Calculated properties

Formula & System & Functional & Average Si–F bond length [Å] & Average Si–OH bond length [Å] & Mean silicon–oxygen distance for inner-sphere water ligands [Å] & Number of hydrogen bonds donated to outer-sphere water molecules & Number of solute–outer water hydrogen bonds with the solute as acceptor \\
\hline
[SiF$_4$(OH)(H$_2$O)]⁻(aq) & S = 0 state in an octahedral environment & B3LYP-D4/C-PCM with 12 explicit outer waters & 1.712 & 1.718 & 1.870 & 3 & 5 \\